Simulation summary

Calculations on Co on Al's site in alpha-Al2O3 (R-3c) (charge +1, spin 1/2, about C3 symmetry, nucleus: Al with 6 O at 1.84 to 2.04 Å, 3.57 Å from the atom with the most spin, mean of 3 alike) with HSE06 (remark: the isotropic part lacks core polarization) yield a smallest-magnitude principal value of the ²⁷Al hyperfine tensor of 0.99 MHz, an aluminum-27 A-tensor principal value ranked second by magnitude of 1.09 MHz and a largest-magnitude principal value of the ²⁷Al hyperfine tensor of 2.81 MHz.

Calculations on a Sc-for-Al substitution next to a H interstitial in AlN (charge 0, spin 1/2, about Cs symmetry, nucleus: Al with 4 N at 1.88 to 1.90 Å, 3.95 Å from the atom with the most spin, mean of 2 alike) with HSE06 (remark: this charge is never the stable one; the isotropic part lacks core polarization) yield a smallest-magnitude principal value of the ²⁷Al hyperfine tensor of 21.7 MHz, an aluminum-27 A-tensor principal value ranked second by magnitude of 21.8 MHz and a largest-magnitude principal value of the ²⁷Al hyperfine tensor of 30.0 MHz.